Computed values

Ru2Si (Pnma), free-standing 0.62 nm thick (001) film, 10 atomic layers, both faces Si-terminated and cut 0.24 Å above the next Ru layer by r2SCAN → relaxed interlayer spacing (layers 1 and 2 from the top) 0.106 Å, relaxed interlayer spacing (layers 2 and 3 from the top) 0.841 Å, relaxed interlayer spacing (layers 3 and 4 from the top) 0.524 Å
amorphous oxide of Ga and Zn in the atomic ratio 1:2, O atom (bonded to 1 Ga and 3 Zn at 1.86 to 1.99 Å), pristine, quenched model 1 by r²SCAN with semicore states (remark: such values missed their lab check; a learned potential made the glass; the sign means little, as η is near 1) → quadrupole coupling C_Q of ¹⁷O -2.40 MHz
corundum (alumina), complex of an Al vacancy and a C substitutional on Al, charge +1, spin 3/2, about C1 symmetry, nucleus: O with 4 Al at 1.85 to 2.07 Å, 2.44 Å from the atom with the most spin by r²SCAN on HSE06 geometries (remark: a state with opposed spins is lower; the ground state is unsure) → net spin on the atom (in its Voronoi cell) 0.157 electrons
MoO2Cl* dissociation to MoOCl* and O* on Mo/Si-terminated t-MoSi2(110) by optB88-vdW//rev-vdW-DF2 (remark: this method puts whole depositions too far uphill) → reaction energy (each species adsorbed separately) -0.33 eV
gaseous CF2=CH, name: 2,2-difluorovinyl radical by ωB97M-V//ωB97X-D3(BJ) → C 2p share of the extra electron's orbital in the relaxed anion 74 %, C 2s share of the extra electron's orbital in the relaxed anion 17 %, F 2p share of the extra electron's orbital in the relaxed anion 6 %, root-mean-square radius of the extra electron's orbital in the relaxed anion 1.4 Å
clean (110) surface of RuAl, surface Al atom (bonded to 6 Ru and 3 Al, and to N of the adsorbate; 0.1 Å above the adsorbate-free surface's top heavy atom) beside reacted Sn(NMe2)4 (split into C6H18N3Sn (on Al and Ru) and C2H6N (on Al and Ru)), adsorbed at a surface density of 1.00 × 10¹⁴ per cm² by RPBE ΔSCF on r²SCAN+rVV10 geometries (remark: its lab check passed, but had no case like this; other products may be lower) → core-level Al 2p3/2 binding-energy shift (relative to the substrate's own line) 0.43 eV
Li adatom on a freestanding 2H-MoTe2 monolayer by dielectric-dependent range-separated hybrid r²SCAN (remark: such values missed their lab check) → transition level above valence band (+1/0) 1.22 eV, transition level below conduction band (+1/0) 0.68 eV, transition level relative to the vacuum level (+1/0) -4.18 eV
gas-phase dissociative electron attachment e⁻ + TiF(NMe2) → TiF + NMe2⁻ by ωB97M-V//ωB97X-D3(BJ) (remark: not checked against measurements) → thermochemical threshold energy at 0 K 2.98 eV
Ti at the Rh Σ3 (112)[1-10] symmetric tilt GB (fcc), 1 solute atom per 0.71 nm² by r2SCAN (remark: not checked against measurements) → free-surface segregation energy from a substitutional site in bulk Rh (negative if bound) (solute at its most stable site on either fracture surface) -0.30 eV
one bismuth atom on an unsupported, defect-free monolayer of 1H-MoTe2 by RPBE on r²SCAN+rVV10 geometries (remark: the same calculation in r2SCAN+rVV10 missed its lab check) → binding energy (at its deepest site, against the free atom, positive if bound) 0.00 eV, energy relative to the free atom (at the transition state for passing through) 1.50 eV
otherwise Cl-terminated Ge(001)-(2×1), reaction Si2H6(g) → SiH3* + SiH3* (dissociative adsorption) at the two atoms of one dimer (bare Ge and bare Ge), 2.56 nm² supercell by rev-vdW-DF2//r²SCAN+rVV10 (remark: not checked against measurements) → adsorption energy before reaction (negative if bound) -0.86 eV, reaction energy (from the separated reactants to the product) -1.82 eV
adsorbate-free monoclinic HfO2(-111) surface, ordered monolayer of the phosphonic acid C10H6F17O3P (R-PO(OH)2 → RPO3H* + H*, R = 1H,1H,2H,2H-perfluorodecyl, H* on a surface anion) by rev-vdW-DF2 (remark: not checked against measurements; a small difference, which magnifies errors; at one density or more, protons moved, so the layer isn't quite the equation's product) → reaction energy per added molecule (on going from 2.29 to 3.44 per nm², negative if favourable) -2.5 eV